Compound	Case	Functional	Remark	Isotropic ²⁹Si hyperfine coupling a [MHz]	Axial ²⁹Si hyperfine coupling b (A∥ = a + 2b) [MHz]
Si-I	iron–gold complex (Fe_i–Au_Si), charge +1, spin 1, about Cs symmetry, nucleus: Si with 4 Si at 2.34 to 2.40 Å and 1 Fe at 2.57 Å, 2.57 Å from the atom with the most spin	r2SCAN on HSE06 geometries	may be spin-contaminated; the isotropic part lacks core polarization	-17.2	2.19
4H-SiC	fluorine–sulfur complex (F_i–S_C), 4H polytype, charge 0, spin 1/2, on the hexagonal site of C, about Cs symmetry, nucleus: Si with 4 C at 1.88 to 1.89 Å, 2.73 Å from the atom with the most spin	PBEsol on HSE06 geometries	probably depends on the cell's size; a mean over unlike nuclei or directions; the isotropic part lacks core polarization	1.16	-1.86